Calculated properties

Ni₂PtCoSi₄ (Pm, No. 6) by r2SCAN+rVV10 -> density of states within about 0.4 eV of the Fermi level 0.271 states/eV per atom
ordered HgS₀.₅Te₀.₅ (R3m, No. 160), Bi on the Te site (BiTe), 1-in-7 replacement by LAK -> density of states within about 0.4 eV of the Fermi level 0.162 states/eV per atom
SnGe (P3m1), Sb substituting for Ge (next to 4 Ge), 1 in 12 by PBEsol -> density of states within about 0.4 eV of the Fermi level 0.195 states/eV per atom
rutile VO₂ by PBEsol -> density of states within about 0.4 eV of the Fermi level 0.718 states/eV per atom
WTaN₂ (Pmm2, No. 25) by PBE -> density of states within about 0.4 eV of the Fermi level 0.393 states/eV per atom
AlVC2 (P3m1), Zn substituting for Al (4-fold site), under +2% of biaxial strain in the (0001) plane (on the ordered crystal's own axes), 25% Zn by PBE -> density of states within about 0.4 eV of the Fermi level 0.372 states/eV per atom
Ni₄Co₂FeMn (Pmm2, No. 25) by PBEsol -> density of states within about 0.4 eV of the Fermi level 1.023 states/eV per atom, spin polarisation near the Fermi level -10.63 %, largest spin moment on one atom 2.908 μB
NbW2C2N (P3m1) by PBE -> density of states within about 0.4 eV of the Fermi level 0.186 states/eV per atom
AgCa (Cmcm, No. 63) by PBEsol -> density of states within about 0.4 eV of the Fermi level 0.542 states/eV per atom
Hf₅C₂N₃ (C2/m, No. 12) by PBEsol -> density of states within about 0.4 eV of the Fermi level 0.222 states/eV per atom
orthorhombic RhGe, neutral vacancy on the Ge sublattice (VGe), periodic cell with 32 atoms by r²SCAN -> density of states within about 0.4 eV of the Fermi level 0.474 states/eV per atom
HgPt₂Fe (P4/mmm, No. 123), neutral vacancy on the Pt sublattice (VPt), periodic cell with 32 atoms by PBE -> density of states within about 0.4 eV of the Fermi level 0.642 states/eV per atom, spin polarisation near the Fermi level -47.23 %, net spin moment of the cell 28.53 μB, largest spin moment on one atom 3.150 μB
NiMg (Pm-3m), Au substituting for Ni, 1 in 16 by PBEsol -> density of states within about 0.4 eV of the Fermi level 0.493 states/eV per atom
MoNbSSe₃ (P3m1, No. 156), neutral Mo antisite on the Se site (MoSe) (site 1 of 3), periodic cell with 24 atoms by GFN1-xTB (tight binding) (remark: doubtful: it relaxed to a cell whose proportions differ from the given one's by over 8%) -> density of states within about 0.4 eV of the Fermi level 0.720 states/eV per atom
ordered Ta₀.₅Nb₀.₅B (Amm2, No. 38), Cl on the B site (ClB) (site 1 of 2), 25% Cl-doped by PBE -> density of states within about 0.4 eV of the Fermi level 0.421 states/eV per atom
Cr3Si-type Nb₃Si by LDA (remark: doubtful: the average over energy may be far from the value at the Fermi level itself, and can even change the other way) -> density of states within about 0.4 eV of the Fermi level 1.003 states/eV per atom